| crystal | symmetry | theory | Drude plasma frequency [eV] | root-mean-square Fermi velocity [×10⁵ m/s] | interconnect figure of merit ρλ [×10⁻¹⁶ Ω m²] | ω<sub>p</sub>,min [eV] | maximum plasma frequency [eV] | product of bulk resistivity and mean free path (ρ<sub>0λ</sub>) along the optimal axis [×10⁻¹⁶ Ω m²] |
|---|---|---|---|---|---|---|---|---|
| Ti<sub>3</sub>FeCo<sub>2</sub> | #164 | r²SCAN | 4.03 | 4.20 | 13.3 | 3.88 | 4.10 | 12.9 |
| Mn5Pd4Au | P4/mmm | r²SCAN | 3.50 | 6.02 | 25.5 | 1.79 | 4.10 | 18.6 |
| YAg<sub>6</sub>Si<sub>2</sub> | #123 | r²SCAN | 5.09 | 7.46 | 15.0 | 4.90 | 5.46 | 13.3 |
| LaYFe2Ge4 | Pm | r²SCAN | 2.27 | 3.15 | 31.6 | 1.97 | 2.69 | 22.9 |
| Cu<sub>3</sub>Ag | #123 | r²SCAN | 8.61 | 11.5 | 7.80 | 8.44 | 8.69 | 7.53 |
| Ag<sub>5</sub>Zn | #155 | r²SCAN | 7.97 | 12.5 | 10.1 | 7.88 | 8.14 | 9.96 |
| AgSbTe2 | R-3m | r2SCAN+rVV10 | 2.79 | 5.63 | 38.1 | 2.78 | 2.79 | 38.0 |
| Gd<sub>5</sub>Mg<sub>3</sub> | #123 | r²SCAN | 2.87 | 3.72 | 23.6 | 1.20 | 3.41 | 17.0 |